Formula & Symmetry & Case & Functional & Remark & Result \\
\hline
LiAg5Ge2 & Pm, #6 & - & DFT-PBE & doubtful: it includes the strain energy of another functional's geometry & E_f -0.01 eV/atom \\
NbMoS2Se2 & P-6m2, #187 & under an applied pressure of 6 GPa & PBE+D3(BJ) & - & lattice parameter a 3.215 Å; lattice parameter c 11.76 Å; D_calc 6.483 g cm⁻³; mean NN distance 2.475 Å; mean bond length between the Mo site and its 6 nearest neighbours 2.404 Å \\
BiSbSeTe2 & R3m, #160 & under an applied pressure of 6 GPa & PET-MAD-S 1.6+D3(BJ) (machine-learned potential) & - & lowest zone-center optical phonon frequency (negative if imaginary) 52.31 cm-1 \\
LiScAuSn & F-43m & - & DFT (LDA) & - & volume 17.6 Å^3/atom \\
SrMnSi2 & I4/mmm, #139 & under an applied pressure of 8 GPa & SCAN & - & electron spin polarization in an energy window around EF -28.39 %; largest atomic spin magnetic moment 2.501 μB \\
BaSr2Ti3O9 & P-3m1, #164 & +0.75% (0001) biaxial strain & DFT-PBEsol & - & computed Eg (direct) 1.990 eV \\
GaBN2 & P3m1 & - & SCAN & - & directional harmonic mean hole mass ⟨1/mh*⟩⁻¹ 0.671 m₀ \\
Na2PtO3 & Fddd, #70 & -1% (001) biaxial strain & HSE06@PBE & - & computed bandgap 3.09 eV \\